Q: What does r2SCAN ΔSCF on r2SCAN+rVV10 geometries give for an F atom (bonded to Xe) of intact adsorbed XeF2 on pristine GaN (10$\bar{1}$0) facet (at a coverage of 1.01/nm²) (remark: not checked against measurements; at best metastable, as a reacted form is lower)?
A: The initial-state component of the F 1s binding energy shift with respect to F bound to Xe in gaseous XeF$_2$ is 0.68 eV.